First-principles data

cubic gallium(III) phosphide, silicon-vacancy pair (Si$_\text{Ga}$–V$_\text{P}$), charge -1, spin 1/2, about C1 symmetry, nucleus: P with 4 Ga at 2.35 to 2.39 Å, 2.39 Å from the atom with the most spin
functional: HSE06 hybrid DFT
remark: a lower, rearranged state exists; the isotropic part lacks core polarization
isotropic ³¹P hyperfine coupling constant: 129 MHz
³¹P dipolar HFC A$_{dip}$ (A∥ = A$_{iso}$ + 2A_dip): 15.9 MHz